Computed values

## isolated system of one neutral magnesium atom and one neutral silicon atom, lowest electronic state found, head-on collision, by centre-of-mass energy
scalar-relativistic ωB97M-V results
remark: not checked against measurements
distance of closest approach r$_{0}$ at E = 1 eV: 1.953 angstrom
distance of closest approach r$_{0}$ at E = 3 eV: 1.781 angstrom
distance of closest approach r$_{0}$ at E = 10 eV: 1.486 angstrom
distance of closest approach r$_{0}$ at E = 30 eV: 1.126 angstrom
distance of closest approach r$_{0}$ at E = 100 eV: 0.809 angstrom
distance of closest approach r$_{0}$ at E = 300 eV: 0.593 angstrom

## isolated system of one neutral calcium atom and one neutral technetium atom, lowest electronic state found, head-on collision, by centre-of-mass energy
scalar-relativistic PBE0 results
remark: not checked against measurements
distance of closest approach r$_{0}$ at E = 1 eV: 1.852 angstrom
distance of closest approach r$_{0}$ at E = 3 eV: 1.705 angstrom
distance of closest approach r$_{0}$ at E = 10 eV: 1.498 angstrom
distance of closest approach r$_{0}$ at E = 30 eV: 1.286 angstrom
distance of closest approach r$_{0}$ at E = 100 eV: 1.026 angstrom
distance of closest approach r$_{0}$ at E = 300 eV: 0.804 angstrom

## isolated system of one neutral silicon atom and one neutral cesium atom, lowest electronic state found, head-on collision, by centre-of-mass energy
scalar-relativistic LDA results
remark: not checked against measurements
distance of closest approach r$_{0}$ at E = 1000 eV: 0.564 angstrom
distance of closest approach r$_{0}$ at E = 3000 eV: 0.3783 angstrom

## isolated system of one neutral tin atom and one neutral thallium atom, lowest electronic state found, head-on collision, by centre-of-mass energy
scalar-relativistic ωB97M-V results
remark: not checked against measurements
distance of closest approach r$_{0}$ at E = 300 eV: 1.034 angstrom
distance of closest approach r$_{0}$ at E = 1000 eV: 0.773 angstrom
distance of closest approach r$_{0}$ at E = 3000 eV: 0.568 angstrom